Computed values

According to r2SCAN, Ca8IrPt2 (Cm) has a mean Bader basin volume (Ca) of 19.8 Å³, a mean Bader basin volume (Ir) of 55.3 Å³ and a mean Bader basin volume (Pt) of 56.0 Å³.
According to r²SCAN+rVV10, tellurium tetrachloride (C2/c) has a mean Bader basin volume (Te) of 18.1 Å³ and a mean Bader basin volume (Cl) of 31.7 Å³.